First-principles data

| compound | case | theory | result |
|---|---|---|---|
| antipolar orthorhombic (Pbca) ZrO₂ co-doped with 6.25 cat.% Y and 3.12 cat.% W | no applied stress, one SQS realization with cell contents Zr₂₉Y₂WO₆₄ | r²SCAN+rVV10 | mean Bader charge of Y 2.25 e; mean Bader charge of Zr 2.69 e; mean Bader charge of W 3.14 e; mean Bader charge of O -1.34 e |
| non-polar orthorhombic (Pbcn) HfO2 with Y on 6.25% of the cation sites and H on 3.12% of the anion sites | stress-free, one quasi-random Hf30Y2O62H2 cell | r²SCAN+rVV10 | mean Bader charge of Y 2.24 e; mean Bader charge of Hf 2.73 e; mean Bader charge of O -1.37 e; mean Bader charge of H -0.67 e |
| polar orthorhombic (Pca21) HfO2 with Y on 3.12% of the cation sites and H on 1.56% of the anion sites | stress-free, one quasi-random Hf31YO63H cell | r²SCAN+rVV10 | mean Bader charge of Y 2.23 e; mean Bader charge of Hf 2.73 e; mean Bader charge of O -1.37 e; mean Bader charge of H -0.66 e |
| P42/nmc tetragonal HfO₂ containing 6.25% yttrium and 3.12% tungsten on the metal sites | no applied stress, one SQS realization with cell contents Hf₂₉Y₂WO₆₄ | r²SCAN+rVV10 | mean Bader charge of Y 2.27 e; mean Bader charge of Hf 2.74 e; mean Bader charge of W 3.10 e; mean Bader charge of O -1.36 e |